Q: What does HSE06 ΔSCF on r2SCAN+rVV10 geometries give for a surface Mg atom (bonded to 5 O; 2.2 Å below the adsorbate-free surface's top heavy atom) beside intact adsorbed TiCl4 on bare MgO(100) (coverage 0.71 per nm²) (remark: its lab check passed, but had no case like this; a bond of the surface opens)?
A: The Mg 2p3/2 relative binding energy (substrate line set to zero) is 0.49 eV.